DFT results

GGA-PBEsol run on B2 NiAl (Pm-3m), Ta on Ni's site (remark: not checked against measurements) finished: relaxation volume = 11.9 Å³, slope of the formation energy with tensile biaxial strain in the (001) plane = -89 meV/%, slope of the formation energy with tensile strain under uniaxial stress along [100] = -27 meV/%
transition-state theory on rev-vdW-DF2//r2SCAN+rVV10 run on clean ruthenium (0001) surface, reaction Hf(NEtMe)4 → C12H31HfN4* + H* (by C-H scission; Hf(NEtMe)4 = tetrakis(ethylmethylamido)hafnium) at a full inhibitor layer of acetylacetone (enol) (bound by Hacac → C5H7O2* + ½ H2; 2.5 per nm²), in-plane cell area 1.57 nm², pressure of the gas 10 Pa (remark: not checked against measurements; an unconfirmed saddle; the inhibitors move aside, over an unknown barrier; with estimated vibrations) finished: log10 of the rate constant of the reaction from the adsorbed state in s⁻¹ (250 °C) = -5.4
rev-vdW-DF2//r2SCAN+rVV10 run on atomic H adsorbed on α-quartz SiO2(10-10) with 7.6 vicinal silanols per nm², coverage 0.76 per nm² (remark: the same calculation in r2SCAN+rVV10 missed its lab check) finished: adsorption energy (negative if bound) = -0.07 eV, adsorption energy (against half a free H2 molecule) = 2.36 eV
PBE0-D3(BJ)//ωB97X-D3(BJ) run on gas-phase dissociative ionization e⁻ + WO(OMe)2 → W(OMe)2⁺ + O + 2 e⁻ (remark: not checked against measurements) finished: thermochemical threshold energy at 0 K = 13.67 eV
HSE run on InGaZnO₄ (P2/m), (Al_{Ga}–Fᵢ) defect complex, Ga and Zn ordered in rows, charge +2, spin 3/2, about C1 symmetry, nucleus: O with 1 Ga at 1.84 Å and 1 Al at 1.96 Å, 3.74 Å from the atom with the most spin finished: net p spin on the atom (in its PAW sphere) = 0.551 electrons
HSE run on an O vacancy with added N near the interface of amorphous Al2O3 on amorphous InGaZnO4, 1.4 Å into the amorphous Al2O3 from interface 2 (remark: one site in one model) finished: net spin moment (charge state +1) = 0.00 μB, length of the N atom's shortest bond, to O (charge state +1) = 1.611 Å, intrinsic atomic orbital (IAO) charge of the N atom (charge state +1) = -0.65 e
r2SCAN-D4//ωB97X-D3(BJ) run on gas-phase dissociative ionization e⁻ + NiF(acac) → NiF⁺ + acac + 2 e⁻, acac: acetylacetonato (remark: not checked against measurements) finished: thermochemical threshold energy at 0 K = 13.69 eV
transition-state theory on ωB97M-V//r2SCAN+rVV10 run on Si(110), with one H on each top Si atom, reaction Si2H6 → SiH2(SiH3)* + H* (opening one of the surface's Si-Si bonds), 1.25 nm² cell, gas at 10 Pa (remark: r2SCAN+rVV10 missed its lab check on sticking probabilities; with estimated vibrations) finished: log10 of the rate constant of the reaction from the adsorbed state in s⁻¹ (250 °C) = -15.5
DD-r2SCAN run on baddeleyite-type HfO₂, Na_{Hf}, net magnetization 3 μB (q = +2), 2 μB (q = +1) (remark: the spin is unsure; the same atoms are lower as another defect) finished: mass-weighted displacement ΔQ between the charge states (+2/+1) = 3.50 amu^½ Å, largest displacement of an atom between the charge states (+2/+1) = 0.21 Å
DD-RSH-CAM run on zinc-blende ZnSe (F-43m), La on Zn's site finished: distance from the La atom to its nearest neighbour, Se (charge +1) = 2.77 Å, displacement of the La atom from the lattice site (charge +1) = 1.07 Å
ωB97X-D3(BJ) run on gaseous Ru(allyl)(cod)⁻, singlet, anion of: (allyl)(1,5-cyclooctadiene)ruthenium finished: Hirshfeld charge on the Ru atom = 0.34 e, Hirshfeld charge on the allyl ligand = -0.51 e, Hirshfeld charge on the 1,5-cyclooctadiene ligand = -0.82 e
harmonic transition-state theory on RPBE//rev-vdW-DF2 run on decomposition of adsorbed BH₂N(CH₃)₂ to adsorbed N(CH₃)₂ and adsorbed BH₂ on the Mo(110) surface finished: log10 of the forward rate constant in s⁻¹ (200 °C) = 2.4, log10 of the forward rate constant in s⁻¹ (300 °C) = 4.4, log10 of the forward rate constant in s⁻¹ (400 °C) = 5.9, log10 of the backward rate constant in s⁻¹ (300 °C, per site at unit coverages) = 5.9, log10 of the reaction probability per collision from the gas (300 °C) = -1.9
scalar-relativistic PBE0 run on an isolated pair of neutral W and Ir atoms, lowest electronic state found, relative to the separate atoms (remark: not checked against measurements) finished: interaction energy (0.45 Å apart) = 7502.5 eV, interaction energy (0.5 Å apart) = 5276.0 eV, interaction energy (0.6 Å apart) = 2660.0 eV, interaction energy (0.7 Å apart) = 1447.6 eV, interaction energy (0.8 Å apart) = 822.2 eV, interaction energy (0.9 Å apart) = 479.3 eV
r2SCAN+rVV10 run on bare rutile TiO2(110), etch step *Ti + *OH + HCl(g) → *Ti-Cl + H2O(g) (HCl turning OH into H2O; once the site has reacted with 1 HCl), 1.15 nm² cell (remark: sensitive to the slab's thickness) finished: length of the new Ti-Cl bond in the product = 2.22 Å
PBEsol (partly with r2SCAN force constants) + T-matrix and Boltzmann transport run on α-Al₂O₃, P_{O}, 1×10²⁰ cm⁻³ defects in the +5 charge state, P displaced on relaxation into an interstitial–vacancy-like pair, without phonon–carrier scattering (remark: the same calculation in r2SCAN missed its lab check on dopants that give free carriers) finished: mean phonon-defect scattering rate from the mass change alone (2 THz) = 0.025 ns⁻¹, mean phonon-defect scattering rate from the mass change alone (3 THz) = 0.14 ns⁻¹, mean phonon-defect scattering rate from the mass change alone (4 THz) = 0.49 ns⁻¹, mean phonon-defect scattering rate from the mass change alone (6 THz) = 4.1 ns⁻¹, mean phonon-defect scattering rate from the mass change alone (8 THz) = 14 ns⁻¹, mean phonon-defect scattering rate from the mass change alone (12 THz) = 27 ns⁻¹
rev-vdW-DF2 run on reaction Rh(hfac)(CO)2* + H* → Rh(CO)2* + Hhfac* on Rh(111), Hhfac: hexafluoroacetylacetone (enol), hfac: hexafluoroacetylacetonate (remark: this method missed its lab check; the saddle is only one stage's, and another may be higher; DFT didn't follow the whole path) finished: activation barrier from the separately adsorbed reactants = 1.27 eV